Compound  Space group  Theory  Remark  Result
TiCu2Ga5  I4/mmm  optB88-vdW  doubtful: it includes the strain energy of another functional's geometry  energy of formation -0.09 eV per atom
Ag2AuCu5  Immm  r²SCAN  -  density of states within about 0.4 eV of the Fermi level 0.258 states/eV per atom; energy relative to the Cmmm order -9.948 meV/atom